First-principles data

hexagonal silicon carbide (#186), interstitial Na at the (5,3) triple Shockley stacking fault on the (0001) plane, 4H polytype, Zhdanov numbers counted towards the Si face, charge +1, relative to its lowest site in the bulk on the polar fault's lower-energy side / PBEsol on rescaled r2SCAN geometries (VASP) (remark: not checked against measurements; uncertain by about 0.01 eV from the potential step across the fault) / defect site energy at a distance of 2.2 Å from the central plane of the fault in the anion-face direction (coordination: 4 C) 1.445 eV / E_site (2.5 Å from the fault midplane toward the cation face, neighbors: 3 C + 3 Si) 0.189 eV
GaP (F-43m), Y on Ga's site at the antiphase boundary on (110), after sliding sideways from the ideal structure, charge 0, relative to its site in the bulk / r2SCAN (VASP) (remark: not checked against measurements; the reference site may not be converged) / site energy at 0.9 Å from the fault center with 3 P and 1 Ga neighbors 0.722 eV / relative energy of the site adjacent to 4 phosphorus atoms at a distance of 2.9 Å from the middle of the fault -0.284 eV / relative energy of the site adjacent to 4 phosphorus atoms at a distance of 4.9 Å from the middle of the fault 0.005 eV / relative energy of the site adjacent to 4 phosphorus atoms at a distance of 6.8 Å from the middle of the fault -0.135 eV
cubic indium antimonide (#216), nitrogen replacing antimony at the intrinsic stacking fault on the (111) plane, charge 0, relative to its site in the bulk / PBEsol on rescaled r2SCAN geometries (VASP) (remark: not checked against measurements; the reference site may not be converged) / relative energy of the site in a hexagonally stacked layer 0.5 Å from the fault centre towards the anion-terminated face 0.011 eV / relative energy of the site with local hexagonal stacking 3.3 Å from the fault midplane on the cation-face side 0.014 eV
cubic aluminum (#225), arsenic replacing aluminum at the intrinsic stacking fault on the (111) plane, relative to its site in the bulk / PBEsol on rescaled r2SCAN geometries (VASP) (remark: not checked against measurements) / E_site at d = 1.2 Å from the fault center (hexagonal layer) -0.090 eV / E_site at d = 3.5 Å from the fault center (cubic layer) -0.011 eV
cubic silicon (#227), titanium replacing silicon at the intrinsic stacking fault on the (111) plane, charge 0, relative to its site in the bulk / r2SCAN (VASP) (remark: not checked against measurements) / E_site at d = 0.4 Å from the fault center (hexagonal layer) -0.095 eV / E_site at d = 2.8 Å from the fault center (hexagonal layer) -0.046 eV / E_site at d = 3.6 Å from the fault center (cubic layer) -0.048 eV / E_site at d = 5.9 Å from the fault center (cubic layer) 0.018 eV / E_site at d = 9.8 Å from the fault center (cubic layer) -0.001 eV
cubic germanium (#227), lithium interstitial at a coherent twin boundary (CTB) lying on (111), charge +1, relative to its lowest site in the bulk / PBEsol on rescaled r2SCAN geometries (VASP) (remark: not checked against measurements; the reference site may not be converged) / relative energy of the site adjacent to 6 germanium atoms at a distance of 0.0 Å from the middle of the fault -0.103 eV
cubic indium phosphide (#216), boron replacing indium at the intrinsic stacking fault on the (111) plane, charge 0, relative to its site in the bulk / PBEsol on rescaled r2SCAN geometries (VASP) (remark: not checked against measurements) / relative energy of the site with local hexagonal stacking 0.4 Å from the fault midplane on the cation-face side 0.026 eV / relative energy of the site in a hexagonally stacked layer 3.0 Å from the fault centre towards the anion-terminated face 0.059 eV / relative energy of the site with local cubic stacking 3.9 Å from the fault midplane on the cation-face side -0.020 eV
cubic gallium arsenide (#216), As_Ga at the (111) extrinsic stacking fault, charge 0, relative to its site in the bulk / r2SCAN (VASP) (remark: not checked against measurements) / site energy at 1.2 Å from the fault center toward the anion face (cubic stacking) -0.114 eV / relative energy of the site with local hexagonal stacking 2.0 Å from the fault midplane on the cation-face side -0.062 eV / relative energy of the site in a hexagonally stacked layer 4.5 Å from the fault centre towards the anion-terminated face -0.064 eV / relative energy of the site with local cubic stacking 5.3 Å from the fault midplane on the cation-face side -0.115 eV / relative energy of the site with local cubic stacking 8.6 Å from the fault midplane on the cation-face side -0.009 eV
C (Fd-3m), Sb on C's site at the intrinsic stacking fault on (111), charge +1, relative to its site in the bulk / r2SCAN (VASP) (remark: not checked against measurements) / E_site at d = 0.3 Å from the fault center (hexagonal layer) -0.799 eV / E_site at d = 1.8 Å from the fault center (hexagonal layer) -0.392 eV / E_site at d = 2.3 Å from the fault center (cubic layer) -0.341 eV / E_site at d = 3.9 Å from the fault center (cubic layer) 0.069 eV / E_site at d = 10.1 Å from the fault center (cubic layer) -0.001 eV
cubic gallium antimonide (#216), S substituting for Sb at the (110) antiphase boundary, charge +1, relative to its site in the bulk / r2SCAN (VASP) (remark: not checked against measurements) / site energy at 1.2 Å from the fault center with 3 Ga and 1 Sb neighbors 0.358 eV / relative energy of the site adjacent to 4 gallium atoms at a distance of 3.2 Å from the middle of the fault -0.039 eV / relative energy of the site adjacent to 4 gallium atoms at a distance of 5.4 Å from the middle of the fault 0.006 eV
cubic gold (#225), indium replacing gold at the intrinsic stacking fault on the (111) plane, relative to its site in the bulk / PBEsol on rescaled r2SCAN geometries (VASP) (remark: not checked against measurements) / E_site at d = 1.2 Å from the fault center (hexagonal layer) -0.094 eV / E_site at d = 3.6 Å from the fault center (cubic layer) -0.049 eV